Simulation summary

crystal  space group  case  functional  typical nearest-neighbor distance d(Mg–Mg) [angstrom]  typical interatomic distance from magnesium to the closest iridium atom [angstrom]  typical nearest-neighbor distance d(Ir–Ir) [angstrom]
Ir  Fm-3m, #225  Mg randomly substituted for Ir, concentration of 12.0 per 100 host sites  DFT-PBEsol  2.78  2.69  2.68